Computed values

| compound | method | remark | jump rate per path parallel to the step at its foot, 25 °C [s⁻¹] | jump rate per path parallel to the step at its foot, 100 °C [s⁻¹] | jump rate per path parallel to the step at its foot, 250 °C [s⁻¹] | jump rate per path parallel to the step at its foot, 400 °C [s⁻¹] |
|---|---|---|---|---|---|---|
| single Rh adatom at an A-type step on Rh(111) with Ni in every other edge site | transition-state theory on r²SCAN+rVV10 with PBEsol's prefactor | this method missed its lab check on barriers; the slab's magnetism may be an artefact; the added element's arrangement is assumed | 0.14 | 76 | 100000 | 5.4e+06 |
| single Rh adatom at an A step (with a square microfacet) of Cu(111) | transition-state theory on RPBE with r²SCAN+rVV10's prefactor | the same calculation in r2SCAN+rVV10 missed its lab check on barriers; the adatom is metastable, as it's lower once it enters or rearranges the surface | 49000 | 1.8e+06 | 1.2e+08 | 1.2e+09 |
| single Mg adatom at a close-packed step of Mo(110) | transition-state theory on RPBE with r²SCAN+rVV10's prefactor | the same calculation in r2SCAN+rVV10 missed its lab check on barriers | 4.2e+08 | 2.5e+09 | 2e+10 | 6.2e+10 |
| single Ir adatom at an A-type step on Ir(111) with Cu in every other edge site | transition-state theory on PBEsol with r²SCAN+rVV10's prefactor | the same calculation in r2SCAN+rVV10 missed its lab check on barriers; the added element's arrangement is assumed | 1e-12 | 8.8e-08 | 0.038 | 51 |
| a single Al adatom at an A step (with a square microfacet), with Mn in every second site of its edge, of Al(111) | transition-state theory on RPBE with PBEsol's prefactor | the same calculation in r2SCAN+rVV10 missed its lab check on barriers; the adatom is partly embedded, or the surface buckles under it; the added element's arrangement is assumed | 3.3e+07 | 3.7e+08 | 5.8e+09 | 2.7e+10 |
| single Ru adatom at a square-microfaceted A step of Ru(0001) whose edge has Cu in every third site | transition-state theory on r²SCAN+rVV10 with PBEsol's prefactor | this method missed its lab check on barriers; the slab's magnetism may be an artefact; the added element's arrangement is assumed | 1.6e-10 | 5.6e-06 | 0.84 | 620 |